First-principles data

Ta2Ni3Ir [R-3m]; hybrid DFT (HSE06); formation energy -0.3 eV per atom
ordered Cd0.2Hg0.6Zn0.2S0.2Te0.8 [#8]; DFT-PBEsol; formation energy -0.3 eV per atom